Computed values

Q: What does r2SCAN give for Ti substituting for Ni at the coincidence interface of NiAl(110) with N-terminated wurtzite AlN(000-1) (substituting on the most compressed Ni site, one solute atom per 0.93 nm², matched at 8:11 surface cells, rotated by 12.4°, AlN strained by 3.7% and -2.7%) (remark: not checked against measurements; an idealized interface, with no sites tried inside the AlN)?
A: The segregation energy relative to a substitutional site in bulk NiAl (negative = favorable segregation) is -1.23 eV.

Q: What does RPBE give for the Mn-for-Ni substitution at the coincidence-type interphase boundary between (110)-oriented NiAl and (0001)-oriented Ru (1 solute per 0.93 nm², 8:15 surface unit cell match, twist angle 30°, Ru strain -0.2% and -2.2%) (remark: not checked against measurements; an idealized interface, with no sites tried inside the Ru)?
A: The segregation energy at the most stable site, relative to a substitutional site in bulk NiAl (negative = favorable segregation) is -0.66 eV.

Task: estimate the PBEsol result for the Ru_Al substitution at the CSL Σ7 (321)[1̄11] symmetric tilt boundary in NiAl (CsCl structure) (solute concentration at the boundary of 1 atom/0.92 nm²) (remark: not checked against measurements).
Answer: segregation energy at the most stable site, relative to a substitutional site in bulk NiAl (negative = favorable segregation) -0.54 eV

Q: What does r2SCAN give for interfacial W replacing Ni in the CSL-matched interface of bcc Ta(110) with NiAl(110) (solute on the most compressed Ni position, 1 solute per 0.70 nm² of interface area, 2:3 surface unit-cell matching, 0° relative rotation, Ta strains 0.1% and 0.1%) (remark: not checked against measurements; an idealized interface, with no sites tried inside the Ta)?
A: The segregation energy relative to a substitutional site in bulk NiAl (negative = favorable segregation) is 0.03 eV.

Task: estimate the r2SCAN result for the NiAl(110)/O-terminated α-quartz SiO₂(0001) coincidence interface with Mo substituted on Ni sites (Ni replaced by a solute atom 1.3 Å from the interface, coverage one solute per 1.74 nm², 15 and 8 surface cells matched, relative rotation 30°, SiO₂ strained 2.9% and 0.8%) (remark: not checked against measurements; an idealized interface, with no sites tried inside the SiO2; the partner has distorted).
Answer: segregation energy relative to a substitutional site in bulk NiAl (negative = favorable segregation) -0.62 eV